[PBE] HfTiSbP (space group P63mc), (11-20) surface, 5.6 Å film: average nearest-neighbor distance ⟨dNN⟩ = 2.484 angstrom, z_max − z_min of the slab's atomic positions = 4.370 angstrom, closest atom–atom distance = 2.329 angstrom
[PBE] (010)-oriented AlGa₃N₄ surface (space group Cm), film thickness 8.0 Å: average nearest-neighbor distance ⟨dNN⟩ = 1.890 angstrom, z_max − z_min of the slab's atomic positions = 6.514 angstrom, closest atom–atom distance = 1.801 angstrom